1. AgScTe2 [R-3m], temperature: 600, bands: hse06, doping: 19: Boltzmann transport at a constant relaxation time (r²SCAN's bands fitted to HSE06's, with spin-orbit coupling) n-type Seebeck coefficient S (10¹⁹ cm⁻³, 600 K, CRTA) -466 μV K⁻¹, electron conductivity effective mass at 600 K and a carrier concentration of 10¹⁹ cm⁻³ 0.81 m_0, n-type complexity factor Nv*K* at 600 K and n = 10¹⁹ cm⁻³ 3.5, doping-optimized n-type power factor at 600 K for a 10 fs scattering time 42.4 μW/(cm K²), maximum n-type power factor along the best axis at 600 K (τ = 10 fs) 55.2 μW/(cm K²), ratio of the maximum n-type power factor along the best axis to the worst-axis power factor at the same carrier concentration and 600 K 2.7